DFT results

| compound | symmetry | system | method | remark | result |
|---|---|---|---|---|---|
| attack of H3PO4(aq) that breaks the Si–N bond of Si(NH2)2F-N(SiH3)2 (a cluster representing silicon nitride) | - | 3 additional explicit water molecules, 1 M etchant, associative mechanism | ωB97M-V/SMD//B3LYP-D4 | this method missed its lab check | Gibbs free energy of the third intermediate (adduct) relative to the separated reactants at 25 °C -57.0 kJ mol⁻¹; ΔG(INT4) vs. separated reactants (adduct, 25 °C) -71.0 kJ mol⁻¹; free energy of TS5 (2 H transfers) relative to isolated reactants at 25 °C -24.6 kJ mol⁻¹; Gibbs free energy of the fifth intermediate (adduct) relative to the separated reactants at 25 °C -61.6 kJ mol⁻¹; relative free energy of TS6 (Si-N scission, 25 °C, isolated reactants = 0) -47.3 kJ mol⁻¹; product-complex free energy at 25 °C, referenced to the free reactants -78.0 kJ mol⁻¹ |
| amorphous In-Ga-Zn oxide (In:Ga:Zn = 4:1:1) | - | Zn atom (bonded to 4 O; 2.71 Å from the defect) at interstitial H (charge +1; as a hydroxyl; nearest metals In at 2.4 Å, In at 2.6 Å, In at 2.7 Å, Zn at 2.7 Å and In at 3.1 Å) | HSE06 on r²SCAN geometries | such values missed their lab check; a learned potential made the glass | nuclear quadrupole coupling constant C_Q of ⁶⁷Zn -15.7 MHz |
| dissociation of adsorbed SiH2Cl into adsorbed SiHCl and an adsorbed H atom on Si-terminated IrSi(011) (axes b < a < c) | - | - | rev-vdW-DF2 | this method missed its lab check | intrinsic activation energy of the surface step, from the adsorbed reactant 0.25 eV |
| rock salt-type ZnO:Ca (50% of cations) | - | stress-free, Zn24Ca24O48 SQS supercell, one configuration | DFT (PBEsol) | the same calculation in HSE06 missed its lab check | calculated energy band gap (counting any defect levels) 2.10 eV |
| Si2Ti | Cmcm | off-center Cl_Ti | DFT (PBEsol) | not checked against measurements | formation energy relative to the most stable Cl site in the extreme Ti-rich limit, where a native defect has zero formation energy 3.69 eV; formation energy relative to the most stable Cl site in the extreme Si-rich limit, where a native defect has zero formation energy 0.00 eV; formation energy above that of the most favorable Cl site, for chemical potentials at the middle of their allowed range 1.80 eV |
| diamond-cubic Ge | - | substitutional carbon, electrically neutral, 1x10^20 defects/cc | r²SCAN + T-matrix and Boltzmann transport | this method missed its lab check | reduction in lattice thermal conductivity at 300 K 22 %; added lattice thermal resistivity Δ(1/κL) at 300 K 4.8 m K/kW |
| amorphous 1:3:6 indium-gallium-zinc oxide | - | O atom (neighbours Ga at 1.85 Å (which has 3 O), Zn at 1.99 Å (4 O), In at 2.17 Å (5 O); 2.41 Å from the defect) at an O vacancy (charge 0; the missing O was bonded to 1 In, 2 Ga and 1 Zn; nearest metals Ga at 1.7 Å, Ga at 1.7 Å, Zn at 1.8 Å, In at 2.7 Å and Ga at 3.2 Å) | HSE06 on r²SCAN geometries | such values missed their lab check; a learned potential made the glass | C_Q (e²qQ/h) of ¹⁷O 4.77 MHz; electric field gradient asymmetry parameter 0.69 |
| oxygen interstitial close to the amorphous Al2O3/amorphous InGaZn4O7 interface | - | 7.0 Å into the amorphous InGaZn4O7 from interface 2, bonded to 1 In + 3 Zn at charge +2, bonded to 1 Ga + 2 In + 1 Zn at charge -2 | HISS | one site in one model; the defect moves or rebonds away from this site; not converged with the cell's size; the same calculation in HSE06 missed its lab check | (0/-2) charge transition level above the VBM of amorphous InGaZn4O7 1.94 eV |
| the reaction Hacac* → acac* + H* on Co/Si-terminated CoSi(100) | - | Hacac: acetylacetone (enol), acac: acetylacetonate | r²SCAN+rVV10//rev-vdW-DF2 | not checked against measurements; the slab's lower magnetic state isn't used | energy of reaction with all species adsorbed separately -0.40 eV |
| alpha-Al2O3 | R-3c | C on O's site, in its lowest form at each charge | DD-r²SCAN | not checked against measurements | lowest principal elastic dipole moment at charge -2 and EF = Ev (positive sign: defect expands the lattice) 9.1 eV; intermediate principal double-force moment of the defect (elastic dipole, positive = expansive), charge -2, Fermi level at the top of the valence band 24.1 eV; largest principal value of the elastic dipole tensor in charge state -2 with the Fermi level at the VBM (positive for lattice expansion) 29.9 eV |
| tetragonal BaO3Ti | P4mm | tantalum dopant on a titanium site | HSE06 + a hydrogenic model with r²SCAN's band mass | the perfect host is probably unstable at 0 K; spin-orbit coupling matters here, and is left out; less sure for a partly filled d or f shell; the host's gap is unsure; this method missed its lab check | trap level Et − Ev (+1/0) 3.37 eV; trap depth Ec − Et (+1/0) 0.00 eV |
| free pair of neutral gallium and thallium atoms | - | lowest electronic state found, relative to the separated-atom limit | scalar-relativistic r²SCAN | not checked against measurements | interaction energy at a separation of 0.8 Å 538.1 eV; interaction energy at a separation of 0.9 Å 334.8 eV; interaction energy at a separation of 1 Å 211.4 eV |
| bond scission in SiI4* yielding SiI3* + I* on Si-terminated TiSi(210) (axes chosen so that b < c < a) | - | - | rev-vdW-DF2 | it probably has a faster way to split | stretched I-Si bond length in the TS geometry (bond breaking) 3.56 angstrom; transition-state imaginary-mode wavenumber with immobile slab atoms, sign dropped 32 cm^-1; total net Bader charge of the adsorbed species in the TS geometry -1.26 e; zero-point energy contribution to the forward activation barrier 0.00 eV |
| Cl_i in a melt-quenched a-InGaZnO4 model, dT/dt = -3 K/ps during the quench | - | site where the -1 charge state is a chloride anion, Cl coordinated to one Ga at 2.56 Å and two Zn at 2.78 and 2.79 Å, EF at the conduction band edge, with respect to 1/2 Cl2 | HSE06 (relaxed in HSE06) | a learned potential made the glass; not checked against measurements; one site in one model | formation energy of the defect in the -1 charge state -0.67 eV |
| CZr | Fm-3m | glide on (111) with slip vector 1/6[-1-12] | r2SCAN meta-GGA | not checked against measurements; this path leads to another fault | unstable stacking fault energy γ_usf with in-plane relaxation also allowed 2723 mJ/m²; normalized displacement at the GSFE curve maximum, with sideways relaxation also allowed 0.92 |
| Si(001)-(2×1):H at an in-plane strain of −1.5% | - | neutral C atom on Si's site, periodic surface cell, 2.29 nm² | ωB97M-V//r²SCAN+rVV10 | r2SCAN+rVV10 missed its lab check | segregation energy to the 6th atomic layer from the 9th (negative = energetically favored) -0.04 eV |
| reaction PtH2(g) → PtH(g) + H(g) | - | - | PBE0-D3(BJ)//ωB97X-D3(BJ) | not checked against measurements; includes a large, rough spin-orbit shift | 0 K bond dissociation energy 2.93 eV |
| precursor complex in the gas-phase ligand metathesis of MoI4 with Al(CH3)3 giving Mo(CH3)I3 and Al(CH3)2I | - | triplet state | ωB97X-D3(BJ) | - | d(Al–I) for the bond formed by the reaction 2.92 angstrom; Mayer bond order of the new Al–I bond made by the reaction 0.24 |
| O-vacancy defect near the interface of an amorphous SiO2 film on amorphous InGaZnO4 | - | at a depth of 0.3 Å in amorphous SiO2 from interface 1 | TASK | one site in one model; a nearby site is lower; a lower state of another sort isn't counted; the same calculation in HSE06 missed its lab check | (+2/0) charge transition level above the VBM of amorphous InGaZnO4 1.91 eV |
| gas-phase ion-pair formation e⁻ + Hf(MeCp)2Me → Hf(MeCp)2⁺ + CH3⁻ + e⁻ | - | - | ωB97M-V//ωB97X-D3(BJ) | not checked against measurements | thermochemical threshold Eth(0 K) 8.37 eV |
| gaseous SiH2(tBu) | - | name: (tert-butyl)dihydridosilicon | B2GP-PLYP-D3(BJ)//ωB97X-D3(BJ) | - | adiabatic EA 1.21 eV |
| P21/c monoclinic phase of ZrO2 with La dopants on 6.25% of cation sites and Ta co-dopants on 6.25% | - | -2% biaxial strain relative to the polar phase's (001) plane, lowest-energy orientation for this phase, one Zr28La2Ta2O64 SQS cell | r²SCAN+rVV10 | not checked against measurements | shortest pseudocubic lattice parameter 4.995 angstrom; bpc (apc ≤ bpc ≤ cpc) 5.185 angstrom; longest cell edge in the pseudocubic setting 5.371 angstrom |
| amorphous 4:2:3 indium-gallium-zinc oxide | - | O atom (bonded to 3 In; 3.62 Å from the defect) at interstitial H (charge -1; as H on metal; nearest metals In at 1.7 Å, In at 2.4 Å, In at 3.1 Å, Zn at 3.3 Å and Zn at 3.6 Å) | LAK on r²SCAN geometries | such values missed their lab check; a learned potential made the glass; usually not the lowest form at this charge | C_Q (e²qQ/h) of ¹⁷O 5.78 MHz |
| gaseous ZnH(tBu) | - | name: (tert-butyl)hydridozinc | ωB97M-V//ωB97X-D3(BJ) | not checked against measurements; the ion is at best metastable | adiabatic EA -0.33 eV; anion VDE 0.31 eV |
| methylated a-SiO2 (SiOCH model) with 2.8 Si-CH3 and 1.4 OH per nm² | - | reaction O-H* + HfCp(OMe)3 → O-Hf(OMe)3* + CpH (HfCp(OMe)3 = (cyclopentadienyl)trimethoxohafnium), simulation cell cross-section 1.45 nm² | r²SCAN+rVV10 | one patch of a glass that a learned potential made; the slab may have a lower form | final-state (FS) bond length of the new Hf–O bond 1.97 angstrom |
| the reaction BH2OC(CH3)(CHC(CH3)(O))* → acac* + BH2* on Ru(0001) | - | acac: acetylacetonate | optB88-vdW//rev-vdW-DF2 | the same calculation in rev-vdW-DF2 missed its lab check | intrinsic activation energy of the surface step, from the adsorbed reactant 1.01 eV; transition-state energy referenced to the vapour-phase reactant -1.49 eV |
| the reaction CH3N(C)CH2* → CH3N(C)CH* + H* on Ni(111) | - | - | harmonic transition-state theory on optB88-vdW//rev-vdW-DF2 | the same calculation in rev-vdW-DF2 missed its lab check on barriers | log10 of the forward rate constant in s⁻¹ at 200 °C 6.2; log10 of the forward rate constant in s⁻¹ at 300 °C 7.5; log10 of the forward rate constant in s⁻¹ at 400 °C 8.4; log₁₀(k_−1/s⁻¹), reverse step, per site with θ = 1 for each reacting adsorbate, T = 300 °C 7.6 |
| N-decorated O vacancy near the interface of amorphous HfO2 on amorphous InGaZn4O7 | - | at a depth of 0.9 Å in amorphous InGaZn4O7 from interface 2 | HSE06 hybrid DFT | one site in one model; shallow levels aren't counted; includes a wider rearrangement of the stack | energetically favored charge state with the Fermi level at the top of the valence band of amorphous InGaZn4O7 4 e; stable charge q with the Fermi energy at the amorphous InGaZn4O7 conduction-band edge -1 e |
| amorphous HfO2 with 6.7 OH/nm² | - | reaction Hf(NEtMe)4 → HfC12H32N4(H)* (in which the surface's O-H bond parts, with what it took from the surface in brackets; Hf(NEtMe)4 = tetrakis(ethylmethylamido)hafnium) at a full inhibitor layer of butylphosphonic acid (bound by BuPO3H2 + OH* → PC4H10O3* + H2O; 3.3 per nm²), simulation cell cross-section 1.19 nm² | HSE06-D3(BJ)//r²SCAN+rVV10 | not checked against measurements; an unconfirmed saddle; one patch of a glass that a learned potential made | transition-state energy relative to the separated reactants 0.98 eV; Ea from the adsorbed state 1.80 eV; inhibitor-induced shift in transition-state energy (inhibited minus uninhibited surface, each at its best site) 2.73 eV |
| formation of the SO2⁺/H⁻ ion pair in electron collisions with free HSO2 molecules | - | - | ωB97M-V//ωB97X-D3(BJ) | not checked against measurements | thermochemical threshold Eth(0 K) 12.32 eV |
| gas-phase reaction Mo(PhEt)2 → Mo(cyclo[C(CH2)CHCHCHCHCH])(PhEt) + CH3 | - | PhEt: ethylbenzene | a collision-limit estimate on ωB97M-V//PBE0-D3(BJ) with Lindemann falloff | not checked against measurements | log10 of the upper limit to the rate constant in s⁻¹ at 300 °C in 100 Pa of N2 -8.9 |
| reaction Ni(CH2CHCH2)* + H* → Ni* + CH3CHCH2* on Ni-terminated δ-Ni2Si(100) (axes b < a < c) | - | - | optB88-vdW//rev-vdW-DF2 | the same calculation in rev-vdW-DF2 missed its lab check; the saddle is only one stage's, and another may be higher; DFT didn't follow the whole path | barrier height from the separately adsorbed reactants 0.49 eV |